Calculated properties

Compound	Symmetry	System	Functional	Median free path of the heat carriers [nm]	Median phonon group velocity (heat-carrying modes) [km/s]	Median lifetime of heat-carrying phonons [ps]
Sc3Al5O12	Ia-3d	temp. 300 K	r²SCAN	38	4.9	5.8
Ba3InRhO6	R-3c	temp. 600 K	r²SCAN	13	2.6	4.7